r2SCAN predicts that a single F-for-O substitution in an amorphous oxide with cation composition In:Ga:Zn = 1:1:2 (in place of an O atom that was bonded to Zn at 1.92 and 1.95 Å and In at 2.11 Å, Fermi level at the bottom of the conduction band, with 1/2 F2 and 1/2 O2 as references) (remark: a learned potential made the glass; not checked against measurements; one site in one model; in a larger cell the conduction band may take its electrons; includes a lasting rearrangement of the glass) has a formation energy in charge state -1 of -0.10 eV.
B2GP-PLYP-D3(BJ)//ωB97X-D3(BJ) gives the gas-phase ion-pair formation e⁻ + GeF4(PMe3) → GeF3(PMe3)⁺ (as loosely held pieces) + F⁻ + e⁻ (remark: not checked against measurements) a reaction threshold energy from thermochemistry at 0 K of 7.12 eV.
r2SCAN gives O interstitial in low-density amorphous InGaZnO4 (4.75 g/cm³) (at a site where it rests at charge 0 as a peroxide ion, with O bonded to Ga at 1.86 Å, and O bonded to Zn at 1.97 Å, In at 2.14 Å) (remark: a learned potential made the glass; not checked against measurements, and a related check on crystals missed; the RPA puts such levels lower in energy; one site in one model) a (0/2-) thermodynamic transition level below the conduction band edge of 0.83 eV.
PBE0-D3(BJ)//ωB97X-D3(BJ) predicts that gas-phase SnCl3(OH) fragmentation yielding SnCl3 and OH (remark: not checked against measurements) has a BDE at 0 K of 3.44 eV.
r²SCAN on r²SCAN+rVV10 geometries gives a surface Ta atom (bonded to 5 N, and to F of the adsorbate; 0.6 Å below the adsorbate-free surface's top heavy atom; one of 4 alike) beside intact adsorbed MoF6 on clean cubic TaN(100) in a distorted geometry (0.65 nm⁻² coverage) (remark: the thin slab distorts; the surface is metastable, as it has a lower form; at best metastable, as a reacted form is lower) an atoms-in-molecules (AIM) charge on Ta in the ground state of 2.01 e, a final-state Bader charge of Ta, including the core-hole charge of 1.52 e and a spread of the Ta 4f7/2 initial-state shifts across like atoms (highest minus lowest) of 0.07 eV.
HISS predicts that substitutional Be in diamond cubic silicon (μ_tot(q = -1) = 1 μB, μ_tot(q = -2) = 0 μB) (remark: such values missed their lab check) has a relaxation energy in charge state -1, from the equilibrium geometry of charge state -2 of 0.19 eV, a Huang–Rhys factor on the q = -1 potential energy surface, starting from the q = -2 structure of 6.1, an accepting-mode phonon energy ħΩ for charge state -1, along the -1/-2 configuration coordinate of 31 meV, a relaxation energy in charge state -2, from the equilibrium geometry of charge state -1 of 0.26 eV, a Huang–Rhys factor on the q = -2 potential energy surface, starting from the q = -1 structure of 6.3 and an accepting-mode phonon energy ħΩ for charge state -2, along the -1/-2 configuration coordinate of 42 meV.
r2SCAN predicts that an Cu-atom interstitial in amorphous SiCN:H film material with hydrogen concentration of 21 at.% (EF at midgap) (remark: not checked against measurements; the glass is a bond-switching model; charge or spin leaves the guest in some cells; the guest binds to a flaw of the glass in some cells) has an equilibrium charge state of 0.00 e.
r²SCAN with semicore states predicts that an In atom (bonded to 6 O at 2.10 to 2.23 Å) in amorphous mixed oxide of indium, gallium and zinc in the atomic proportions 2:1:1 (quenched, defect-free, sample ID 4) (remark: such values missed their lab check, which had only other elements; a learned potential made the glass; the sign means little, as η is near 1) has an indium-115 quadrupolar coupling C_Q of -110 MHz.
a collision-limit estimate on ωB97M(2)//PBE0-D3(BJ) gives the gas-phase reaction GaEt → Ga + Et (remark: not checked against measurements) a log10 of the upper-bound first-order rate constant (s⁻¹) in the high-pressure limit at 200 °C of -9.9, a log10 of the upper-bound first-order rate constant (s⁻¹) in the high-pressure limit at 300 °C of -5.3 and a log10 of the upper-bound first-order rate constant (s⁻¹) in the high-pressure limit at 400 °C of -2.0.
r²SCAN+rVV10 predicts that a surface N atom (bonded to 3 H and Al; donating an H bond to F, donating 3 H bonds to N; level with the adsorbate-free surface's top heavy atom) beside reacted XeF2 (split into Xe (with no bond to the surface), F (with no bond to the surface) and F (on Al)) on NH2/NH3-terminated AlN(0001) (3:1, one adsorbate on each top Al atom) (1.00 nm⁻² coverage) (remark: the slab has an unscreened polarization field; other products may be lower) has a shortest N–H bond length of 1.02 angstrom, a largest bonded N–H distance of 1.06 angstrom, a length of the N–Al bond of 1.91 angstrom, a hydrogen-bond distance from the donated H to the F acceptor of 1.54 angstrom and a closest H···N contact among donated hydrogen bonds of 1.79 angstrom.
HSE06 predicts that the Hg-Cd compound HgCd2 (I4/mmm) (after r2SCAN structural relaxation) has a mean Fermi velocity vF of 15.4 ×10⁵ m/s.
r2SCAN gives a Zn atom (bonded to 5 O; to 4 O without the defect; 3.38 Å from the defect) at interstitial H (charge -1; as a hydroxyl; nearest metals Zn at 2.2 Å, Zn at 2.3 Å, In at 2.5 Å, Zn at 2.7 Å and Zn at 2.9 Å) in amorphous mixed oxide of indium, gallium and zinc in the atomic proportions 1:1:4 (remark: not checked against measurements; a learned potential made the glass; metals trap two of the electrons, and in HSE06 such forms are almost never as stable as charge +1; includes a lasting rearrangement of the glass; without the cell's charged background, about 0.2 eV higher per unit of positive charge; with the core hole its sign may differ) a ΔEB(Zn 1s, initial state) with respect to the pristine-film Zn average of -0.16 eV and a Zn 1s binding energy shift in the initial-state approximation, relative to the same atom without the defect of -0.42 eV.
harmonic transition-state theory on RPBE//rev-vdW-DF2 predicts that the reaction Cu(P(CH3)3)(Cp)* + O* → Cu(cyclo[CCHCHCHCH])(P(CH3)3)* + OH* on Cu(111) (remark: a lower minimum lies just before the saddle) has a log10(kf/s⁻¹) at 200 °C, per site at unit coverages of 7.9, a log10(kf/s⁻¹) at 300 °C, per site at unit coverages of 8.8 and a log10(kf/s⁻¹) at 400 °C, per site at unit coverages of 9.4.
HSE06 on r²SCAN geometries predicts that an O atom (bonded to 1 In, 1 Ga and 1 Zn; to 1 In, 1 Ga and 2 Zn without the defect; 3.54 Å from the defect) at an O vacancy (charge 0; the missing O was bonded to 4 Zn; nearest metals Zn at 1.6 Å, Zn at 1.7 Å, Zn at 1.8 Å, Zn at 1.9 Å and Zn at 2.7 Å) in amorphous mixed oxide of indium, gallium and zinc in the atomic proportions 1:3:6 (remark: such values missed their lab check; a learned potential made the glass) has a C_Q (e²qQ/h) of ¹⁷O of 3.64 MHz.
PBEsol (partly with r²SCAN force constants) + T-matrix and Boltzmann transport predicts that substitutional Br in diamond-cubic germanium (defect charge +1, concentration 1e20 cm⁻³, carrier-phonon scattering not included) (remark: the same calculation in r2SCAN missed its lab check on dopants that give free carriers; rough, as its electronic state depends on the k-points; the host's gap nearly or wholly closes in this functional) has an average inverse relaxation time for phonon-defect scattering at 0.5 THz (mass term only) of 0.00014 ns⁻¹, an average inverse relaxation time for phonon-defect scattering at 1 THz (mass term only) of 0.0028 ns⁻¹, an average inverse relaxation time for phonon-defect scattering at 1.5 THz (mass term only) of 0.027 ns⁻¹, an average inverse relaxation time for phonon-defect scattering at 2 THz (mass term only) of 0.23 ns⁻¹, an average inverse relaxation time for phonon-defect scattering at 3 THz (mass term only) of 0.32 ns⁻¹ and an average inverse relaxation time for phonon-defect scattering at 4 THz (mass term only) of 0.085 ns⁻¹.
r²SCAN+rVV10 gives rutile TiO2 with 2 Y for Ti and 1 O vacancy in 8 formula units (lowest arrangement found, (110) film clamped to the lattice of RuO2, space group Cm, the ideal rutile cell's axes a ≤ b) (remark: not checked against measurements; the rutile cell is partly reconstructed; for one orientation of the dopants; undoped rutile TiO2 comes out much too soft; includes local shifts around the defects) a mean Ti polar displacement ⟨ua⟩ of 0.098 angstrom, an average b-axis polar displacement of titanium atoms of 0.036 angstrom and an average Ti polar off-centering along c of 0.000 angstrom.
B2GP-PLYP-D3(BJ)//ωB97X-D3(BJ) predicts that the gas-phase dissociative ionization e⁻ + MoMe(CO)3 → MoMe(CO)2 + CO⁺ + 2 e⁻ (remark: not checked against measurements) has a reaction threshold energy from thermochemistry at 0 K of 15.76 eV.
RPBE predicts that Vac_Ir-mediated Si_Ir diffusion in fcc iridium (Fm-3m) (path: the lowest for long-range travel) (remark: the same calculation in PBEsol missed its lab check) has a lowest principal value of the migration dipole tensor, P_saddle − ⟨P_ground⟩ with the ground state averaged over its orientations (positive when it dilates the lattice) of 2.1 eV, a ΔP2 (ΔP1 ≤ ΔP2 ≤ ΔP3), principal values of the saddle-point elastic dipole minus the orientation-averaged ground-state dipole, positive = expansive of 2.4 eV and a largest principal value of the saddle-point elastic dipole tensor relative to the orientationally averaged ground-state dipole tensor (positive for lattice expansion) of 14.3 eV.
r²SCAN with HSE06 band edges predicts that Zn incorporated on the Be sublattice in bromellite (beryllia) (remark: such peaks were too low in GaN) has a PL band maximum ħω_max for radiative capture of a VBM hole in charge state -2 of 6.51 eV.
transition-state theory on r²SCAN+rVV10 gives the reaction Al-O + H2 → Al-H + H-O of one molecule with one Al-O bond in a-Al2O3 (single reaction site picked for a low TS: breaking bond 1.72 Å, first shell of attacked Al 4 O, first shell of leaving O 3 Al, angles to the bond at leaving atom 127° and 148°) (remark: not checked against measurements; a learned potential made the glass; other bonds change too; the search is unsure in glasses with a metal; the attacked bond doesn't fully break; a higher saddle may lie on the way; no tunnelling or back reaction) a log10 of the rate constant in s⁻¹ from the pre-reaction complex at 400 °C of 7.0 and a log10 of the rate constant in s⁻¹ from the pre-reaction complex at 900 °C of 9.1.
PBEsol predicts that the band of the Si-C stretch of CH3 bonded to Si (mixed with the motion of the slab's own bonds; 4 modes per cell) on amorphous SiO2 with 4.1 Si-CH3 per nm² (computational cell 1.5 nm² in area) (remark: not checked against measurements; one small patch, and a learned potential made the glass; less sure, as it couples to atoms that were held) has an IR intensity per cell from the dynamic dipole normal to the surface of 62 km/mol.
r²SCAN-D4/SMD//B3LYP-D4 gives the aqueous cleavage of the Si-Si bond of Si(SiH3)2(OH)-SiH3 (a cluster model of silicon) by NH2O⁻ (3 further explicit waters, etchant at 1 mol/L, associative path) (remark: this method missed its lab check) a Gibbs energy of activation at 25 °C taken as the largest increase from the reactants or any preceding minimum of 52.1 kJ mol⁻¹ and a log10 of the pseudo-first-order Eyring rate constant per bond in s⁻¹ at 25 °C and 1 mol/L etchant of 3.7.
HSE06 gives a complex of B incorporated on the Si sublattice and O incorporated on the C sublattice in 4H-silicon carbide (energetically preferred configuration in each charge state) (remark: not checked against measurements) a ΔE_form at ε_vol = -1.5% (hydrostatic), q = +1, EF at VBM of -144 meV, a ΔE_form at ε_vol = +1.5% (hydrostatic), q = +1, EF at VBM of 137 meV, a strain-induced shift in formation energy under -2% in-plane biaxial strain on (001), q = +1, EF = E_VBM of -185 meV, a strain-induced shift in formation energy under +2% in-plane biaxial strain on (001), q = +1, EF = E_VBM of 270 meV, an E_form(ε = -1%) − E_form(ε = 0), uniaxial σ ∥ [100], q = +1, EF = EV, lowest-energy orientation of -67 meV and an E_form(ε = +1%) − E_form(ε = 0), uniaxial σ ∥ [100], q = +1, EF = EV, lowest-energy orientation of 31 meV.
binary-encounter-Bethe (BEB) theory on Hartree-Fock orbitals with an ωB97M-V threshold predicts that gaseous Ru(C2H4)(CO)2 (name: dicarbonyl(ethylene)ruthenium) (remark: not checked against measurements; Hartree-Fock's electronic state may differ from DFT's) has a Maxwellian electron-impact ionization rate coefficient at Te = 2 eV of 6.1e-16 m³/s, a Maxwellian electron-impact ionization rate coefficient at Te = 3 eV of 4e-15 m³/s, a Maxwellian electron-impact ionization rate coefficient at Te = 5 eV of 2.2e-14 m³/s and a Maxwellian electron-impact ionization rate coefficient at Te = 10 eV of 1.1e-13 m³/s.